DFT results

MgYIn (P31m), Cd substituting for Mg, 1 in 9 by SOGGA (remark: doubtful: it includes the strain energy of another functional's geometry) -> substitutional energy -0.16 eV
MoTi (Pmmn), neutral vacancy on the molybdenum sublattice (8-fold site), 32 atoms per supercell by r²SCAN+SOC -> mean density of states in a window of roughly ±0.4 eV centred on EF 0.958 states/eV per atom
Ti5NbAl6 (Immm) by r²SCAN+SOC -> calculated bandgap 0.00 eV
As₂CaLaPd₅ (P4/mmm), neutral vacancy on the palladium sublattice (12-fold site), 36-atom simulation cell, with respect to the elemental phases by DFT (r2SCAN) -> formation enthalpy 0.58 eV
AlN (Fm-3m), Mo substituting for Al, 1 in 27 by r²SCAN+D3(BJ)-ATM -> substitutional energy 4.40 eV
MoS₃SeV (Cm), two-dimensional structure, number of layers: 2 by r²SCAN+D3(BJ)+SOC -> mean density of states in a window of roughly ±0.2 eV centred on EF 0.505 states/eV per atom
Pb₄Th₅ (P6₃/mcm), antimony replacing lead (9-fold site), on 1 of 16 sublattice sites by hybrid DFT (HSE06) -> mean density of states in a window of roughly ±0.4 eV centred on EF 0.564 states/eV per atom
HfN₅NbZr₃(110) surface (I4mm), film 4.5 angstroms in thickness by PET-OMAD-S (machine-learned potential) -> surface formation energy 1.34 J m⁻²
Se₂Ti (Fd-3m) by DFT (r2SCAN) -> lattice parameter a 10.27 Å, mass density 5.047 g cm⁻³, nearest-neighbor distance averaged over all atoms 2.560 Å, smallest interatomic separation 2.560 Å; vs expt.: Se2Ti (hexagonal, P-3m1): density = 5.26 g/cm³
C₆Hf₅Ta(010) surface (C2/m), film 4.9 angstroms in thickness by hybrid DFT (HSE06) (remark: doubtful: it includes the strain energy of another functional's geometry) -> surface formation energy 3.98 J m⁻²
PtSc₆Se₅ (C2/m) by PET-MAD-S 1.6 (machine-learned potential) -> bulk modulus B 60 GPa
AsRhZr (F-43m) by DFT (r2SCAN) -> formation enthalpy -1.16 eV/atom